Calculated properties

## SrCu(SeO3)2 [C2/c], at 300 K
DFT (r2SCAN) results
lattice contribution to the thermal conductivity parallel to a: 2.1 W/m·K
lattice contribution to the b-axis thermal conductivity: 3.6 W/m·K
lattice thermal conductivity κl in the c direction: 2.7 W/m·K

## In₂Mg₂Se₄S [P3̄m1, No. 164], for T = 300 K
r2SCAN+rVV10 results
lattice contribution to the thermal conductivity parallel to a: 3.6 W/m·K
lattice contribution to the b-axis thermal conductivity: 3.6 W/m·K
lattice thermal conductivity κl in the c direction: 0.90 W/m·K

## SnCr₂TeO₈ [Cmmm, No. 65], for T = 600 K
r2SCAN+U results
phonon thermal conductivity: 15 W/m·K
isotopically pure κph: 16 W/m·K
phonon thermal conductivity κph in grains of size 100 nm: 10 W/m·K
lattice component of thermal diffusivity: 4.5 mm²/s
constant-volume heat capacity: 3.46 MJ/(m³ K)
anharmonic phonon line width in % of frequency (heat-capacity-weighted average): 1.6

## Hf₂N₂Se [P6₃/mmc, No. 194], for T = 600 K
DFT (r2SCAN) results
phonon thermal conductivity: 7.9 W/m·K
isotopically pure κph: 8.1 W/m·K
phonon thermal conductivity κph in grains of size 100 nm: 6.1 W/m·K
lattice component of thermal diffusivity: 3.1 mm²/s
constant-volume heat capacity: 2.60 MJ/(m³ K)
anharmonic phonon line width in % of frequency (heat-capacity-weighted average): 1.5

## SrCu(TeO3)2 [C2/c], at 600 K
DFT (r2SCAN) results
lattice contribution to the thermal conductivity parallel to a: 1.0 W/m·K
lattice contribution to the b-axis thermal conductivity: 1.8 W/m·K
lattice thermal conductivity κl in the c direction: 1.3 W/m·K

## AlSc₃O₆ [R3̄, No. 148], for T = 600 K
DFT (r2SCAN) results
phonon thermal conductivity: 8.2 W/m·K
isotopically pure κph: 8.2 W/m·K
phonon thermal conductivity κph in grains of size 100 nm: 6.2 W/m·K
lattice component of thermal diffusivity: 2.4 mm²/s
constant-volume heat capacity: 3.45 MJ/(m³ K)
anharmonic phonon line width in % of frequency (heat-capacity-weighted average): 2.7

## RuZnTeO₆ [P4₂nm, No. 102], for T = 300 K
DFT (r2SCAN) results
phonon thermal conductivity: 17 W/m·K
isotopically pure κph: 17 W/m·K
phonon thermal conductivity κph in grains of size 100 nm: 9.4 W/m·K
lattice component of thermal diffusivity: 6.0 mm²/s
constant-volume heat capacity: 2.82 MJ/(m³ K)
anharmonic phonon line width in % of frequency (heat-capacity-weighted average): 1.0

## Sc₂MnCoO₆ [P2₁/c, No. 14], for T = 300 K
r2SCAN+U results
lattice contribution to the thermal conductivity parallel to a: 4.5 W/m·K
lattice contribution to the b-axis thermal conductivity: 4.7 W/m·K
lattice thermal conductivity κl in the c direction: 3.9 W/m·K